Hf2InGe (space group #123) by vdW-DF-C09 (remark: doubtful: it includes the strain energy of another functional's geometry) -> formation energy -0.33 eV per atom
Fr2PdF6 (space group #225) by HSE06 -> formation energy -2.18 eV per atom
TaCo4Al3 (space group #123) by r2SCAN -> formation energy -0.43 eV per atom
LaSn (space group #221) by MACE-MPA-0 (machine-learned potential) -> formation energy -0.68 eV per atom
GeSi9C2 (space group #156) by HSE06 (remark: doubtful: it includes the strain energy of another functional's geometry) -> formation energy 0.63 eV per atom
Ti3NbSiC2 (space group #63) by HSE06 -> formation energy -0.91 eV per atom
Co2Ag3Cu3 (space group #38) by MACE-MPA-0 (machine-learned potential) -> formation energy 0.26 eV per atom
Rh8Al5Ga3 (space group #1), ordered, space group P1, 58% unlike pairs by r2SCAN -> formation energy -0.86 eV per atom
MgSnSTe (space group #38) by r2SCAN -> formation energy -0.69 eV per atom
NaAg2AlH6 (space group #225) by RPA@r2SCAN -> formation energy 0.36 eV per atom
HfTiCoSi2 (space group I-4m2) by LDA -> formation energy -0.31 eV per atom
Mn5Fe2Ni3 (space group #123) by WC (remark: doubtful: it includes the strain energy of another functional's geometry) -> formation energy 0.06 eV per atom
Ta4Re3 (space group #139) by PBEsol -> formation energy -0.39 eV per atom
Be4FeGe (space group #216) by HSE06 (remark: doubtful: it includes the strain energy of another functional's geometry) -> formation energy 0.15 eV per atom
Ca2N2S (space group #15) by PBEsol -> formation energy -1.21 eV per atom
HfSeI2 (space group #160) by r2SCAN -> formation energy -0.69 eV per atom